{"compound": "the reaction Ru(hfac)2(CO)2* → Ru(CF3C(O)CC(CF3)O)(hfac)(CO)2* + H* on Ru(0001) precovered with 13.2 Al per nm²", "system": "1.59 nm² cell, hfac: hexafluoroacetylacetonate", "method": "rev-vdW-DF2", "remark": "the barrier may be too high, as the path starts above the reactants' lowest state; the surface itself rearranges; the layer rearranges into a higher form than its reference, and a lower one may exist; the search may have missed a lower arrangement of the layer", "C-H bond length in the transition state (breaking bond) [angstrom]": 1.77, "abs(ν_imag) at the TS, rigid slab [1/cm]": 390, "net charge on the adsorbate at the saddle point (Bader partitioning) [e]": -4.93, "zero-point energy correction to the forward activation energy [eV]": -0.24}
{"compound": "reaction cod* → cyclo[CH₂CH₂CHCHCH₂CHCHCH]* + H* on Ir(100)", "system": "cod: 1,5-cyclooctadiene", "method": "rev-vdW-DF2", "C-H bond length in the transition state (breaking bond) [angstrom]": 1.18, "abs(ν_imag) at the TS, rigid slab [1/cm]": 189, "net charge on the adsorbate at the saddle point (Bader partitioning) [e]": -0.09, "zero-point energy correction to the forward activation energy [eV]": -0.05}
{"compound": "the reaction (EtCp)* → cyclo[C(CHCH3)CHCHCHCH]* + H* on Al-terminated NiAl(100)", "method": "rev-vdW-DF2", "C-H bond length in the transition state (breaking bond) [angstrom]": 1.71, "abs(ν_imag) at the TS, rigid slab [1/cm]": 822, "net charge on the adsorbate at the saddle point (Bader partitioning) [e]": -2.79, "zero-point energy correction to the forward activation energy [eV]": -0.21}
{"compound": "reaction Mo(CH2CHCH2)Cp(CO)2* + O* → Mo(CH2CCH2)Cp(CO)2* + OH* on Mo(111)", "method": "rev-vdW-DF2", "C-H bond length in the transition state (breaking bond) [angstrom]": 1.60, "transition-state H–O distance for the bond being formed [angstrom]": 1.18, "abs(ν_imag) at the TS, rigid slab [1/cm]": 1163, "net charge on the adsorbate at the saddle point (Bader partitioning) [e]": -3.57, "zero-point energy correction to the forward activation energy [eV]": -0.19}
{"compound": "decomposition of adsorbed cyclic CH₂CH₂CH₂CH₂CH₂CH₂CHCH into adsorbed cyclic CH₂CH₂CH₂CHCH₂CH₂CHCH plus adsorbed H on θ-CuAl₂(101) with Al/Cu termination", "method": "rev-vdW-DF2", "C-H bond length in the transition state (breaking bond) [angstrom]": 1.81, "abs(ν_imag) at the TS, rigid slab [1/cm]": 654, "net charge on the adsorbate at the saddle point (Bader partitioning) [e]": -0.61, "zero-point energy correction to the forward activation energy [eV]": -0.22}
{"compound": "CH₃CNCH(ads) → CH₂CNCH(ads) + H(ads) on CoSi₂(110) with mixed Co/Si termination", "method": "rev-vdW-DF2", "C-H bond length in the transition state (breaking bond) [angstrom]": 1.58, "abs(ν_imag) at the TS, rigid slab [1/cm]": 819, "net charge on the adsorbate at the saddle point (Bader partitioning) [e]": -2.13, "zero-point energy correction to the forward activation energy [eV]": -0.16}